{"compound": "hexagonal Ta3FeS6", "space_group": "No. 182", "system": "-1.5% axial strain in the [0001] direction", "method": "GGA-PBEsol", "magnetization M [μ_B/atom]": 0.05}
{"compound": "triclinic Co3As4O14", "space_group": "No. 2", "method": "PBE+U", "magnetization M [μ_B/atom]": 0.14}
{"compound": "cubic CdNi3Sn4O12", "space_group": "No. 204", "method": "PBE+U", "magnetization M [μ_B/atom]": 0.30}
{"compound": "cubic spinel CuCr2O4", "experiment": "CuCr2O4 (spinel): saturation moment per atom 0.103 μB (4.2 K, at 10 kOe)", "method": "revTPSS", "magnetization M [μ_B/atom]": 0.71}
{"compound": "CeLaTe6", "system": "sheet, +1% biaxial strain in its plane", "method": "GGA-PBEsol", "remark": "doubtful", "magnetization M [μ_B/atom]": 0.08}
{"compound": "Be2Gd2O5", "space_group": "C2/c", "method": "PBE+U", "magnetization M [μ_B/atom]": 1.56}
{"compound": "orthorhombic MgCu3O4", "space_group": "No. 38", "method": "r2SCAN meta-GGA", "magnetization M [μ_B/atom]": 0.36}
{"compound": "monoclinic PdNi7", "space_group": "No. 10", "system": "biaxial ε∥ = -1.5%, (001) plane", "method": "GGA-PBEsol", "magnetization M [μ_B/atom]": 0.58}
{"compound": "Fe2HfSi2", "space_group": "Pbcm", "method": "GGA-PBE", "magnetization M [μ_B/atom]": 0.00}
{"compound": "CoPdNi2", "space_group": "C2/m", "system": "+1% uniaxial strain along [100]", "method": "GGA-PBEsol", "magnetization M [μ_B/atom]": 0.86}
{"compound": "CaTaFe4", "space_group": "F-43m", "system": "+3% biaxial strain in the (001) plane, other dimensions held", "method": "GGA-PBEsol", "magnetization M [μ_B/atom]": 1.04}
{"compound": "monoclinic CsKCr4O9", "space_group": "No. 12", "method": "r2SCAN meta-GGA", "magnetization M [μ_B/atom]": 0.53}
{"compound": "cubic K3FeF6", "space_group": "No. 225", "method": "DFT-LDA", "magnetization M [μ_B/atom]": 0.50}
{"compound": "hexagonal FeNbS4", "space_group": "No. 187", "method": "GGA-PBEsol", "magnetization M [μ_B/atom]": 0.22}
{"compound": "monoclinic BaFeRhSi9", "space_group": "No. 15", "method": "GGA-PBE", "magnetization M [μ_B/atom]": 0.00}
{"compound": "siderite (FeCO3)", "space_group": "No. 167", "method": "revTPSS", "magnetization M [μ_B/atom]": 0.80}